Calculated properties

At the r²SCAN level, Tm2Co7B3 [P6/mmm] shows a P(EF) in % without 4f magnetic moments of -41.